DFT results

1. Zn2SiO4 [Pbca], interstitial H: r2SCAN, against HSE06's band edges defect donor level below the conduction band edge 0.55 eV, ionisation energy of the defect's deepest level with respect to the closer band edge 0.55 eV, energy of the defect's acceptor level (E_VBM = 0) 4.10 eV, ΔE_form(H_i, q = +1, E_F = E_VBM) for a H2 gas reservoir -2.19 eV